crystal	case	functional	remark	avg. bond distance for Gd [Å]	shortest Gd–ligand distance [Å]	effective coordination number of Gd	max. Gd displacement from ideal site [Å]	avg. bond distance for Sc [Å]	shortest Sc–ligand distance [Å]
perovskite-phase GdScO3	(111) film at 0% biaxial strain, space group P21/c	r²SCAN+rVV10	not checked against measurements; functionals give different space groups	2.367	2.264	6	0.34	2.100	2.094